DFT results

CaTi₀.₇₅Hf₀.₂₅O₃/CaSn₀.₂₅Zr₀.₇₅O₃ heterojunction, strained to SrTiO₃ (001) by a dielectric-dependent hybrid + spin-orbit coupling (remark: this method failed a lab check: barrier for electrons) -> electron barrier from the first layer into the second 2.093 eV
interface between Sc₃CoC₄ and SiGe(110) by r²SCAN -> interface energy 0.33 J/m²
interface between dinickel silicide and silicon(110), with N segregation by r2SCAN with HSE06 band edges (remark: this method failed its lab check) -> electron barrier 0.56 eV, hole barrier 0.56 eV
BeCo on 4H-SiC(000-1) by r2SCAN with HSE06 band edges (remark: this method failed its lab check) -> electron barrier 1.18 eV, hole barrier 1.96 eV
P-3m1 La2O3(01-11) on P63/mmc YCuO2(10-10) by r2SCAN+rVV10 with HSE06 band edges -> valence offset (film less substrate) -0.85 eV, conduction offset (film less substrate) 0.50 eV
R-3m LaSb5O12(10-14) on R-3 MgTiO3(10-14) by r2SCAN+rVV10 with HSE06 band edges -> valence offset (film less substrate) 1.18 eV, conduction offset (film less substrate) 0.62 eV
interface between AuPb₂ and germanium(111) by r2SCAN with HSE06 band edges (remark: this method failed its lab check) -> electron barrier 0.69 eV, hole barrier -0.04 eV
P21/c La2SiO5(10-1) on R-3 ZnTiO3(10-14) by r2SCAN+rVV10 -> work of separation 1.34 J/m², shortest distance across 2.02 Å, interface dipole -1.45 eV
bismuth(0001)/aluminum arsenide (110) interface by r2SCAN+rVV10 -> shortest distance across 2.93 Å, interface dipole -0.53 eV
selenium(101̄0)/silicon carbide (110) (F4̄3m) interface by r2SCAN+rVV10 -> work of separation 1.31 J/m², shortest distance across 2.02 Å, interface dipole -0.58 eV
gallium(II) sulfide/antimony triiodide bilayer by r2SCAN+rVV10 with HSE06 band edges (remark: this method failed a lab check: barrier for holes) -> hole barrier from the lower sheet into the upper 0.371 eV
YIr₂(110) contact to gallium phosphide (110) by r2SCAN+rVV10 with HSE06 band edges (remark: this method failed a lab check: a barrier's change between two metals on one substrate) -> electron barrier 1.29 eV, hole barrier 0.92 eV